Simulation summary

According to rev-vdW-DF2//r2SCAN+rVV10, the reaction O-SiHMe2* + H → O-SiHMe(CH2)* + H2 (hydrogen abstraction by a radical; following O-H* + SiH2Me2 → O-SiHMe2* + H2; the grafted Si is bonded to one O of the surface) on α-cristobalite SiO2(101) with 4.9 single silanols per nm² (1.63 nm² cell) (remark: not checked against measurements) has a forward barrier from the adsorbed state of 0.22 eV, an E$_{TS}$ relative to the separated reactants of 0.14 eV, a reverse barrier height measured from the adsorbed product state of 0.33 eV and an overall kinetic barrier (largest E$_{later}$ − E$_{earlier}$ over all pairs of states, counting desorption) of 0.22 eV.